Crystal & Space group & System & Method & Remark & Result \\
\hline
Bi3InSe6 & R3m & - & r²SCAN+SOC & The undoped crystal's own electrons and holes change the coefficient by 10 μV/K or more up to 10¹⁸ per cm³ at 300 K, up to 10¹⁹ at 600 K and up to 10²⁰ at 900 K, and the second set's often at heavier doping and lower temperature too. Those values, of which some even have their sign reversed, hang on the gap, and on giving electrons and holes the same relaxation time. r2SCAN usually makes a gap too narrow. HSE06 gives these bands a gap of 0.30 eV & electrical conductivity per relaxation time σ/τ of the undoped material at 300 K 0.016 ×10¹⁸ per Ω m s; electrical conductivity per relaxation time σ/τ of the undoped material at 600 K 0.29 ×10¹⁸ per Ω m s; electrical conductivity per relaxation time σ/τ of the undoped material at 900 K 0.99 ×10¹⁸ per Ω m s \\
Ca$_2$MgAsN & P4/mmm & - & r²SCAN & has imaginary modes; without LO-TO splitting & top zone-centre optical mode 545 cm⁻¹ \\
Bi$_2$MgMnO$_6$ & R3 & - & r²SCAN+U & - & specific heat capacity at constant volume c$_V$ (T = 298 K) 0.333 J/g·K \\
Ba$_2$SrV$_2$O$_8$ & R3m & - & r²SCAN & - & ΔH$_f$ -3.13 eV per atom \\
Na$_5$Dy$_4$Si$_4$O$_{16}$F & I$\bar{4}$ & - & r²SCAN & - & maximum longitudinal piezoelectric modulus e 0.16 C/m2; highest longitudinal piezoelectric charge constant d 1.7 pC/N; largest shear component of the piezoelectric strain tensor 7.2 pC/N; absolute value of the hydrostatic piezoelectric charge coefficient 0.0 pC/N; maximum g$_{33}$ over all directions 17.2 mV m/N; highest thickness coupling coefficient k_t² 0.1 % \\
BaAu$_2$SnSe$_3$S & P1 & - & r²SCAN+SOC & The undoped crystal's own electrons and holes change the coefficient by 10 μV/K or more up to 10¹⁸ per cm³ at 900 K, and the second set's often at heavier doping and lower temperature too. Those values hang on the gap, and on giving electrons and holes the same relaxation time. r2SCAN usually makes a gap too narrow. HSE06 gives these bands a gap of 1.29 eV & intrinsic S(600 K) along the σ$_{max}$ axis 300 μV/K; intrinsic S(900 K) along the σ$_{max}$ axis 310 μV/K; S (undoped, second-best conducting axis, 600 K) 44 μV/K; S (undoped, second-best conducting axis, 900 K) 141 μV/K; intrinsic S at T = 600 K along the principal axis with the smallest σ -554 μV/K; intrinsic S at T = 900 K along the principal axis with the smallest σ -294 μV/K \\
HgCdTe2 & P3m1 & electrons & HSE06+SOC & - & maximum S²σ/τ at 300 K 0.74 ×10¹⁰ W/(m K² s); maximum S²σ/τ at 600 K 2.0 ×10¹⁰ W/(m K² s); maximum S²σ/τ at 900 K 3.9 ×10¹⁰ W/(m K² s) \\
Sr$_2$TeF$_2$ & I4/mmm & valence-band holes & r²SCAN+SOC & - & thermoelectric power at 300 K and a carrier density of 1e+18 cm⁻³ 683 μV/K; thermoelectric power at 300 K and a carrier density of 1e+19 cm⁻³ 484 μV/K; thermoelectric power at 300 K and a carrier density of 1e+20 cm⁻³ 287 μV/K; thermoelectric power at 300 K and a carrier density of 1e+21 cm⁻³ 102 μV/K \\